Calculated properties

the reaction AlH(CH3)Br* → AlHBr* + CH3* on Al-terminated Al3Ta(110)
functional: harmonic transition-state theory on RPBE//rev-vdW-DF2
log10(k1/s⁻¹), forward step, T = 200 °C: 7.1
log10(k1/s⁻¹), forward step, T = 300 °C: 8.1
log10(k1/s⁻¹), forward step, T = 400 °C: 8.8
log10 of the reverse rate constant in s⁻¹ at 300 °C, per site at unit coverages: 12.5
log10 of the reaction probability per gas-surface collision at 300 °C: 0.0

the gas-phase dissociative ionization e⁻ + C2F5CH2OH → C2F5 + CH2OH⁺ + 2 e⁻, parent molecule: 2,2,3,3,3-pentafluoro-1-propanol
functional: ωB97M-V//ωB97X-D3(BJ)
thermodynamic energy threshold E_thr at 0 K: 11.42 eV

monoclinic hafnium oxide (P2_1/c), (O_{i} + Ti_{Hf}) complex, charge +2, atom: O with 2 O at 1.46 to 1.49 Å, 1 Ti at 2.20 Å and 1 Hf at 2.70 Å, part of the defect
functional: PBEsol ΔSCF on r2SCAN geometries
remark: such values missed their lab check; less sure, as charge may have moved towards the hole
O 1s XPS chemical shift vs. the mean of all oxygen sites in the defect-free crystal: 5.17 eV

wurtzite ZnO alloyed with Mg at 33.3% of the cation sites, uniform switching path through layered-hexagonal, (0001) film, ε_biax = 0%, one quasirandom Zn32Mg16O48 cell
functional: r²SCAN
remark: not checked against measurements
switching barrier Eb: 204.1 meV per formula unit
ΔE(reversed − initial), same dopant site occupancy: -0.1 meV per formula unit